formula  space group  system  theory  remark  result
BeHg₃S₄  P-43m, #215  -  DFT-PBEsol  without LO-TO splitting  highest zone-center phonon 480 cm⁻¹
YGa₂Si₂  P-3m1, #164  -  PET-OMat-S (machine-learned potential)  without LO-TO splitting  highest zone-center phonon 293 cm⁻¹
Cd₂HgSTe₂  Imm2, #44  -  GW (G0W0 from HSE06)  -  computed smallest direct gap 0.987 eV
SrThCl6  R-3  +0.75% shear strain between [11-20] and [0001]  r2SCAN+D4  -  computed band gap 5.2 eV
HgMg3SeTe3  P3m1  -  DFT-PBEsol  -  lowest optical phonon at the zone centre (negative if imaginary) 21.05 cm⁻¹
AgZn₂AlS₂O₂  Fmm2, #42  -  SevenNet-l3i5+D3(BJ) (machine-learned potential)  -  transverse speed of sound in a polycrystal 2.153 km/s; elastic Debye temperature 287.8 K
CsZnBiF₆  P312, #149  -1% biaxial strain in the (10-10) plane  evGW0@PBEsol  -  computed band gap 7.8 eV
ScZr₄Mg  Cmmm, #65  -  DFT-PBEsol  -  lowest optical phonon at the zone centre (negative if imaginary) 31.84 cm⁻¹
Nb₂Ru₂CN  Imm2, #44  -  hybrid DFT (HSE06)  doubtful: it includes the strain energy of another functional's geometry  formation energy -0.2 eV per atom
NbAu4  I4/m  -  r2SCAN+SOC  -  density of states within about 0.4 eV of the Fermi level 0.695 states/eV per atom
K₂Mg₂AsSb  P4mm, #99  -  DFT (r2SCAN)  -  volume 29 Å³ per atom
Ti₃TaIn₂  P4/mmm, #123  at 7.5 GPa  DFT (r2SCAN)  -  change in volume -5.535 %
Pb₂SeTe  Pmmn, #59  -  DFT (r2SCAN)  -  volume 32 Å³ per atom
Si2Te  Cmcm  at 2 GPa  rVV10  -  density of states within about 0.2 eV of the Fermi level 0.208 states/eV per atom
V2MoFe  Fm-3m  -  vdW-DF  -  volume 14 Å³ per atom
Ti₂Se₃  R-3c, #167  +1% biaxial strain in the (0001) plane  hybrid DFT (HSE06)  doubtful  computed band gap 0.9 eV